evGW0@r²SCAN predicts that InAl3N4 (space group Cmmm) has a calculated largest eigenvalue gap in the neighborhood of the Fermi level of 4.531 eV and a calculated energy of the lowest unoccupied state relative to the highest occupied state of 4.531 eV. OFR2 gives Cl substituting for S (site 5 of 8) in TaNb2WS8 (space group R3m) (1 in 24) a N(E) within ~0.4 eV of EF of 0.503 states/eV per atom. r2SCAN predicts that orthorhombic Y2Ni3B6(0 1 0) surface (space group Cmmm, orthorhombic) (8.6 Å thick layer) has a mean nearest-neighbour distance of 1.953 angstrom, a z_max − z_min of the slab's atomic positions of 7.895 angstrom and a minimum nearest-neighbour distance of 1.648 angstrom. PET-OMat-S (machine-learned potential) predicts that cubic LaMnAl3 (space group Pm-3m, cubic) has a polycrystalline longitudinal sound velocity of 5.925 km s⁻¹, a polycrystalline transverse sound velocity of 3.544 km s⁻¹ and an elastic-constant Debye temperature TD of 431.4 K. PBEsol gives a neutral Cd-on-Zn antisite (site 1 of 5) in rhombohedral Cd2Zn5S6Se (space group R3m, rhombohedral) (42-atom host supercell, chemical potentials taken from the elemental phases) an energy of formation of 0.4 eV. r2SCAN gives a (11-20) slab of La3ZnN (ca. 11 Å thick, in the ordered crystal's own setting) a N(E) within ~0.2 eV of EF of 0.819 states/eV per atom. optPBE-vdW predicts that a (001) slab of Pd8Al (~8 Å thick) has a N(E) within ~0.2 eV of EF of 1.159 states/eV per atom. PBEsol gives Cr7Ge (space group Im-3m) (far pair) (remark: doubtful) a minimum distance between the two germanium atoms of 4.944 angstrom. HSE06 predicts that tetragonal Ru6CoCuAl8 (space group P4/mmm, tetragonal) (remark: doubtful) has a N(E) within ~0.4 eV of EF of 0.333 states/eV per atom. r2SCAN predicts that the (100) surface of BaPtIn3 (space group P4/nmm) (4.8 Å film) (remark: doubtful) has a N(E) within ~0.2 eV of EF of 0.521 states/eV per atom. r2SCAN gives monoclinic ZrTiSe4 (space group C2/m, monoclinic) (remark: doubtful: the gap is so narrow that the bands may be crossed or inverted) a calculated bandgap of 0.1 eV. PBEsol predicts that the neutral Ge vacancy (site 2 of 3) in trigonal ZrNi6Ge6 (space group P-31m, trigonal) (supercell of 39 atoms) has a N(E) within ~0.4 eV of EF of 0.695 states/eV per atom. PBEsol predicts that an Au-on-Cu substitution (site 1 of 8) in trigonal RuCu8Al3 (space group P3m1, trigonal) (3.12% Au-doped) has a N(E) within ~0.4 eV of EF of 0.383 states/eV per atom. HSE06 gives the (110) surface of Sc5Al3 (space group P4/mmm) (6.6 Å film) (remark: doubtful: it includes the strain energy of another functional's geometry) a surface energy of 1.3 J/m2. r2SCAN gives YMn2Al5 (space group I4/mmm) a N(E) within ~0.4 eV of EF of 0.406 states/eV per atom, a spin polarization near EF of -27.72 % and a maximum local spin moment of 3.367 Bohr magnetons. MACE-MPA-0+D3(BJ) (machine-learned potential) predicts that a Si-on-N substitution (next to 1 Al and 3 Ga) in orthorhombic Ga3AlN4 (space group Pmm2, orthorhombic) (sublattice concentration 1/16) has an energy of substitution of 5.2 eV. SG4 predicts that the neutral H interstitial in triclinic BaAg10Zn2 (space group P-1, triclinic) (supercell of 26 atoms) has a N(E) within ~0.4 eV of EF of 0.312 states/eV per atom. HSE06 predicts that Na4Ag2PSb (space group Amm2) has a calculated largest eigenvalue gap in the neighborhood of the Fermi level of 1.146 eV and a calculated energy of the lowest unoccupied state relative to the highest occupied state of 1.146 eV. r2SCAN gives the neutral Ga vacancy (5-fold site) in tetragonal BaPt2Ga2 (space group P4/nmm, tetragonal) (supercell of 30 atoms) a N(E) within ~0.4 eV of EF of 0.485 states/eV per atom. HSE06+D3 gives a free-standing 2D crystal of trigonal Y2CI2 (space group P-3m1, trigonal) (1-layer-thick film) a calculated Eg^dir of 1.639 eV and a directionally averaged hole effective mass (harmonic mean) of 0.342 m_e. SOGGA predicts that tetragonal Au2AgAl(1 1 0) surface (space group P4/mmm, tetragonal) (4.4 Å thick layer) has a work function φ of 4.5 eV. r²SCAN+D3(BJ)-ATM gives Ge substituting for In (site 4 of 4) in CdIn4P4S (space group R3m) (1 in 16) (remark: doubtful: the moment doesn't fit the electron count, so bands are partly filled on this k-mesh) a net μ_spin per cell of 0.704 Bohr magnetons and a maximum local spin moment of 0.101 Bohr magnetons. PBEsol gives the neutral Se vacancy (site 5 of 8) in monoclinic HgZn7Se8 (space group Pm, monoclinic) (32-atom host supercell, chemical potentials taken from the elemental phases) an energy of formation of 2.2 eV. vdW-DF3-opt2 gives rhombohedral Ta5Ni8(10-11) surface (space group R-3m, rhombohedral) (4.1 Å thick layer) a work function φ of 4.9 eV. r²SCAN+SOC predicts that the neutral Se vacancy (site 1 of 2) in triclinic Cu2ZnSiSSe3 (space group P1, triclinic) (40-atom host supercell, chemical potentials taken from the elemental phases) (remark: doubtful: it includes the strain energy of another functional's geometry) has an energy of formation of 3.0 eV. OFR2 gives Ga substituting for B (next to 3 P and 1 Sb) in B3P2Sb (space group Imm2) (1 in 27) (remark: doubtful: it includes the strain energy of another functional's geometry) an energy of substitution of 1.0 eV. PBEsol gives monoclinic VMoAs4(0 1 0) surface (space group Cm, monoclinic) (9.8 Å thick layer) a N(E) within ~0.2 eV of EF of 0.493 states/eV per atom. rev-vdW-DF2 gives monoclinic TaSnS4 (space group C2/m, monoclinic) a volume of 22 Å³ per atom. PET-OMat-S (machine-learned potential) gives Fe2CoPd3 (space group P4/mmm) an elastic stiffness coefficient c44 of 96.58 GPa, a Poisson's ratio (Voigt–Reuss–Hill average) of 0.277, a polycrystalline longitudinal sound velocity of 4.945 km s⁻¹, a polycrystalline transverse sound velocity of 2.746 km s⁻¹ and an elastic-constant Debye temperature TD of 381.2 K. rev-vdW-DF2 predicts that orthorhombic Cr5B6 (space group Cmmm, orthorhombic) has a N(E) within ~0.4 eV of EF of 0.665 states/eV per atom. mTASK predicts that orthorhombic Ag2ClBr(1 0 0) surface (space group Fmm2, orthorhombic) (11.2 Å thick layer) has a calculated bandgap of 3.3 eV. LDA predicts that a free-standing 2D crystal of monoclinic As4S3Te3 (space group Cm, monoclinic) (1-layer-thick film) (remark: doubtful) has an ionization potential (IP) of 6.1 eV.